First-principles data

MgMnO6PbZn [R3]
functional: PET-OMat-S+D3(BJ) (machine-learned potential)
Debye temperature from elastic constants: 477.8 K

Ca3Fe2O9Ru [P-3m1]
functional: r2SCAN+rVV10
net spin moment: 0.69 μB/atom

CrRu5Al4 [P4/mmm]
functional: GAM
net spin moment: 0.12 μB/atom

Co4PtAl5 [P4/mmm], neutral Al vacancy (site 1 of 3), 40-atom cell
functional: r2SCAN
density of states within about 0.4 eV of the Fermi energy: 0.387 states/eV per atom

BaZn2 [Imma], (110) surface, 8.4 Å film
functional: r2SCAN
vacuum work function: 2.64 eV

HLaO [F-43m], (110) surface plane, 11.9 Å film
functional: PBEsol
E_surf: 0.80 J/m^2

Bi2Fe4O8S [Pm], middle pair
functional: PBEsol+DMFT
remark: not the ground state
largest paramagnetic-state d-shell local moment at long times: 4.731 Bohr magnetons
maximum equal-time d-shell moment: 4.756 Bohr magnetons

Au3Y [Pmmn]
functional: AM05
density of states within about 0.4 eV of the Fermi energy: 0.366 states/eV per atom

N2SbU2 [I4/mmm], neutral H_{i}, 25-atom cell
functional: rVV10
density of states within about 0.4 eV of the Fermi energy: 1.309 states/eV per atom
spin polarisation of the electronic states near the Fermi level: 84.12 %
net magnetic moment of the simulation cell (spin only): 14 Bohr magnetons
maximum atom-resolved spin moment: 1.177 Bohr magnetons

Al4Cu2NiRu [Amm2], neutral Ni_{Ru}, 32-atom cell, from the pure elements
functional: PET-OMat-S (machine-learned potential)
energy of formation: 0.42 eV

Al5Ru [I4/mcm]
functional: PBEsol
density of states within about 0.4 eV of the Fermi energy: 0.455 states/eV per atom

FeRh2Ti3 [P4/mmm]
functional: LDA
remark: doubtful: it includes the strain energy of another functional's geometry
formation energy per atom: -0.67 eV/atom

CaPt5Sb [P-1], neutral V_{Ca} (18-fold site), 42-atom cell, from the pure elements
functional: MACE-MPA-0 (machine-learned potential)
energy of formation: 4.09 eV

CSY2 [P63/mmc], (11-20) surface plane, 7.3 Å film
functional: r2SCAN
E_surf: 1.50 J/m^2

Cl2Cs2F4Ti [C2/m], (010) surface plane, 3.4 Å film
functional: HSE06
calculated direct band gap: 4.948 eV

Al4As4GaInSb2 [Cm]
functional: PBEsol+D3
remark: doubtful: it includes the strain energy of another functional's geometry
formation energy referenced to the Cm phases of InGaAl4Sb6 and InGaAl4As6: 22.28 meV/atom

c-Zr3N4 [I-43d]
functional: PBEsol+SOC
calculated max. energy gap near EF: 0.585 eV
calculated gap between the highest occupied and lowest unoccupied levels: 0.585 eV
measured: band gap 1.6 eV (cubic (c-Zr3N4))

Pt3SSe7Ti [Cm], neutral V_{Pt} (site 1 of 3), 24-atom cell, from the pure elements
functional: rVV10
remark: doubtful: it relaxed to a cell whose proportions differ from the given one's by over 8%
energy of formation: 2.78 eV

B2BaIr2 [I4/mmm]
functional: PET-OMat-S (machine-learned potential)
mean atomic volume: 18.3 A^3/atom

Ag4Al3 [R-3m], (11-20) surface plane, 7.2 Å film
functional: SCAN+rVV10
density of states within about 0.2 eV of the Fermi energy: 0.317 states/eV per atom

barium zincate [Pnma], (100) surface plane, 11.9 Å film
functional: PBEsol
VBM depth below vacuum: 3.10 eV

ordered Rb0.5K0.5ClF6 [R-3]
functional: HSE06
formation energy per atom: -1.08 eV/atom

BiGa2Ge [I-42d], (110) surface plane, 4.2 Å film
functional: r2SCAN
average nearest-neighbor distance ⟨dNN⟩: 2.468 Å
separation of the film's two opposite outermost atomic planes: 3.456 Å
shortest interatomic contact: 2.394 Å

C4MoTi6V [R3m], neutral v_{C} (next to 6 Ti), 24-atom cell
functional: r2SCAN+SOC
density of states within about 0.4 eV of the Fermi energy: 0.809 states/eV per atom